DFT results

Q: What does r2SCAN meta-GGA give for SrCo2O4 (P21/m)?
A: The B_0 is 170 GPa.